Computed values

## YTiNO$_{2}$ (I2$_{1}$2$_{1}$2$_{1}$, no. 24)
GGA-PBEsol results
bulk elastic modulus: 201 GPa

## CsGeTeS2 (P1)
HSE results
computed E$_{g}$: 2.0 eV